{"compound": "Ga4La3Rh4", "space_group": "I-43m, no. 217", "method": "r2SCAN meta-GGA", "electrons per atom (filled shells, Ga 4s)": 1.2, "band centre from the Fermi level (filled shells, Ga 4s) [eV]": -6.56, "electrons per atom (filled shells, Ga 4p)": 2.0, "band centre from the Fermi level (filled shells, Ga 4p) [eV]": -2.46}
{"compound": "Sc2Cu4Zn3", "space_group": "C2/m", "method": "r2SCAN meta-GGA", "electrons per atom (filled shells, Sc 3d)": 2.2, "band centre from the Fermi level (filled shells, Sc 3d) [eV]": -2.10, "electrons per atom (filled shells, Cu 3d)": 9.7, "band centre from the Fermi level (filled shells, Cu 3d) [eV]": -3.31, "electrons per atom (filled shells, Zn 3d)": 10, "band centre from the Fermi level (filled shells, Zn 3d) [eV]": -7.39}
{"compound": "AuBi2Rb3", "space_group": "C2/c, no. 15", "method": "r2SCAN+rVV10", "electrons per atom (filled shells, Bi 6p)": 4.0, "band centre from the valence band top (filled shells, Bi 6p) [eV]": -1.71}
{"compound": "Ba2MgZn3Ge4", "space_group": "P-4m2", "method": "r2SCAN meta-GGA", "electrons per atom (filled shells, Ba 5p)": 6.0, "band centre from the Fermi level (filled shells, Ba 5p) [eV]": -13.46, "electrons per atom (filled shells, Zn 3d)": 10, "band centre from the Fermi level (filled shells, Zn 3d) [eV]": -7.40, "electrons per atom (filled shells, Ge 4s)": 1.7, "band centre from the Fermi level (filled shells, Ge 4s) [eV]": -8.16}